Simulation summary

When CoIr2W in I4/mmm (spins up-down-up-down) is calculated with WC, the magnetic moment per atom is 0.00 μB per atom.